[r2SCAN meta-GGA] cubic AuPdHfSc (F-43m): absorption cross section per unit volume of a small sphere in water from 400 to 700 nm = 29 μm²/μm³, absorption cross section per unit volume of a small sphere in water from 700 to 1350 nm = 7.2 μm²/μm³
[r2SCAN meta-GGA] tetragonal Al2CuIr2CrZr2 (P-4m2): absorption cross section per unit volume of a small sphere in water from 400 to 700 nm = 9.9 μm²/μm³, absorption cross section per unit volume of a small sphere in water from 700 to 1350 nm = 3.6 μm²/μm³
[r2SCAN meta-GGA] orthorhombic ZnMgCa3 (Cmcm): absorption cross section per unit volume of a small sphere in water from 400 to 700 nm = 41 μm²/μm³, absorption cross section per unit volume of a small sphere in water from 700 to 1350 nm = 5.0 μm²/μm³
[r2SCAN meta-GGA] hexagonal IrMg3Ca2 (P6_3/mmc): absorption cross section per unit volume of a small sphere in water from 400 to 700 nm = 22 μm²/μm³, absorption cross section per unit volume of a small sphere in water from 700 to 1350 nm = 5.0 μm²/μm³
[r2SCAN meta-GGA] Er2RhSi3 (P63/mmc): absorption cross section per unit volume of a small sphere in water from 400 to 700 nm = 14 μm²/μm³, absorption cross section per unit volume of a small sphere in water from 700 to 1350 nm = 5.3 μm²/μm³
[r2SCAN meta-GGA] orthorhombic Al2Ga3Ca3 (Cmcm): absorption cross section per unit volume of a small sphere in water from 400 to 700 nm = 13 μm²/μm³, absorption cross section per unit volume of a small sphere in water from 700 to 1350 nm = 4.5 μm²/μm³
[r2SCAN meta-GGA] Zn8Al (I4/mmm): absorption cross section per unit volume of a small sphere in water from 400 to 700 nm = 7.5 μm²/μm³, absorption cross section per unit volume of a small sphere in water from 700 to 1350 nm = 0.28 μm²/μm³
[r2SCAN meta-GGA] trigonal CuIr2Rh2 (P-3m1): absorption cross section per unit volume of a small sphere in water from 400 to 700 nm = 9.0 μm²/μm³, absorption cross section per unit volume of a small sphere in water from 700 to 1350 nm = 1.8 μm²/μm³